First-principles data

Y6C2Bi3 (space group I4/mmm) was studied in r2SCAN+rVV10 (remark: metallic, and in good metals electrons carry most of the heat), where its bulk-to-shear modulus ratio equals 1.77, its longitudinal wave speed cL equals 4.17 km/s, its sound velocity vT (shear mode) equals 2.37 km/s, its Debye-averaged speed of sound equals 2.63 km/s, its Debye temperature TD equals 264 K and its theoretical minimum κL equals 0.56 W/(m K).